| formula | system | functional | remark | binding energy offset of the tantalum 4f7/2 photoemission peak from the substrate's own peak [eV] |
|---|---|---|---|---|
| clean c-TaN(100) with a distorted structure | surface Ta atom (bonded to H and 5 N; 0.5 Å below the adsorbate-free surface's top heavy atom) beside reacted AsH3 (split into AsH2 (on Ta) and H (on Ta)), at a coverage of 0.65/nm² | RPBE ΔSCF on r2SCAN+rVV10 geometries | its lab check passed, but had no case like this; the thin slab distorts; the surface is metastable, as it has a lower form; the slab is probably too thin, so it may be 0.4 eV off; other products may be lower | -0.25 |